Compound  Symmetry  Theory  Result
chalcopyrite CuFeSe₂  -  r²SCAN  electron density-of-states effective mass 2.15 m₀; m*_e along the lightest axis 1.73 m₀; largest principal value of the conduction-band effective mass tensor 1.97 m₀; energy separation to the next conduction band at the CBM 0.17 eV; hole DOS mass 1.37 m₀; hole effective mass in the lightest direction 0.67 m₀
hexagonal LiSbSr  P6₃/mmc  r²SCAN+rVV10  electron density-of-states effective mass 1.187 m₀; m*_e along the lightest axis 0.30 m₀; largest principal value of the conduction-band effective mass tensor 0.956 m₀; energy separation to the next conduction band at the CBM 0.78 eV; hole DOS mass 0.428 m₀; hole effective mass in the lightest direction 0.14 m₀
trigonal Ga₄Mg₃S₃Se₆  P3̄m1  r²SCAN+rVV10  electron density-of-states effective mass 0.19 m₀; m*_e along the lightest axis 0.14 m₀; largest principal value of the conduction-band effective mass tensor 0.45 m₀; energy separation to the next conduction band at the CBM 0.32 eV; hole DOS mass 3.19 m₀; hole effective mass in the lightest direction 1.38 m₀
orthorhombic Br₂Sn  Pnma  r²SCAN+rVV10  electron density-of-states effective mass 1.981 m₀; m*_e along the lightest axis 0.30 m₀; largest principal value of the conduction-band effective mass tensor 1.868 m₀; energy separation to the next conduction band at the CBM 0.41 eV; hole DOS mass 2.946 m₀; hole effective mass in the lightest direction 1.031 m₀
cubic Cs₂I₆KSc  Fm3̄m  r²SCAN+rVV10  electron density-of-states effective mass 7.63 m₀; m*_e along the lightest axis 2.54 m₀; largest principal value of the conduction-band effective mass tensor 2.54 m₀; energy separation to the next conduction band at the CBM 0.32 eV; hole DOS mass 5.75 m₀; hole effective mass in the lightest direction 1.51 m₀
rhombohedral Cl₃IrTe₆  R3̄c  r²SCAN+D4  electron density-of-states effective mass 1.87 m₀; minimum energy separation to the next conduction band for states near the CBM 0.00 eV; m*_e along the lightest axis 0.35 m₀; largest principal value of the conduction-band effective mass tensor 1.36 m₀; energy separation to the next conduction band at the CBM 0.36 eV; hole DOS mass 1.24 m₀
trigonal I₂Mn  P3̄m1  r²SCAN+rVV10  electron density-of-states effective mass 4.58 m₀; m*_e along the lightest axis 1.73 m₀; largest principal value of the conduction-band effective mass tensor 18.87 m₀; energy separation to the next conduction band at the CBM 0.04 eV; hole DOS mass 5.15 m₀; hole effective mass in the lightest direction 1.61 m₀
Sc2In4O9  P-3c1  r²SCAN  electron density-of-states effective mass 0.32 m₀; m*_e along the lightest axis 0.32 m₀; largest principal value of the conduction-band effective mass tensor 0.36 m₀; energy separation to the next conduction band at the CBM 1.14 eV; hole DOS mass 2.99 m₀; hole effective mass in the lightest direction 1.98 m₀